First-principles data

With r²SCAN+rVV10, we obtain for ZrKCsS3 (No. 15) an electron effective mass at 6° from [10−1] of 1.2 m_e, an electron effective mass at 2° from [101] of 3.0 m_e and an electron effective mass along b of 4.7 m_e.

Calculations on YHfF7 (P21) with DFT-r2SCAN yield an electron effective mass along b of 1.4 m_e, an a-axis electron effective mass of 1.5 m_e and an effective mass of electrons along the ab-plane normal of 38 m_e.

Calculations on C8H15N3O2S (No. 2) with r²SCAN+rVV10 yield a conduction-band effective mass at 8° from the c axis of 1.8 m_e, an electron effective mass at 11° from [1−10] of 8.0 m_e and a conduction-band effective mass 20° off the bc-plane normal of 30 m_e.

With r²SCAN+rVV10, we obtain for TaKCs2Te4 (No. 121) an in-plane (ab) electron effective mass of 0.79 m_e and a c-axis electron effective mass of 1.1 m_e.

Calculations on RbBa2ReN4 (Pmn21) with DFT-r2SCAN yield a c-axis electron effective mass of 0.57 m_e, an a-axis electron effective mass of 0.85 m_e and an electron effective mass along b of 2.7 m_e.

Calculations on U2LaNa3N6 (No. 12) with DFT-r2SCAN yield an electron effective mass along b of 3.3 m_e, an electron effective mass at 23° from [101] of 5.1 m_e and an electron effective mass at 19° from [10−1] of 23 m_e.

With DFT-r2SCAN, we obtain for Cs2OHF (No. 11) an electron m* at 2° relative to the a axis of 0.40 m_e, a me* at 2° from the ab-plane normal of 0.45 m_e and an electron effective mass along b of 0.46 m_e.

Calculations on C4H8N2O (No. 14) with r²SCAN+rVV10 yield a conduction-band effective mass 17° off the bc-plane normal of 2.5 m_e, a conduction-band effective mass at 17° from the c axis of 2.7 m_e and an electron effective mass along b of 4.0 m_e.